Calculated properties

Calculations on a shorted capacitor of tetragonal (P42/nmc) Hf0.5Zr0.5O2 (100) between W(110) electrodes (8 cation planes thick, ordered alloy, clamped to the polar phase's lattice, pseudocubic indices, fourfold axis in the plane along the polar phase's long axis, bcc W strained to fit the film, abrupt single-domain model) with HSE06 band edges on the r²SCAN+rVV10 line-up (remark: this method missed its lab check) yield an electron barrier height averaged over both interfaces of 1.60 eV and a (Φ<sub>p</sub>,top + Φ<sub>p</sub>,bottom)/2 of 4.39 eV.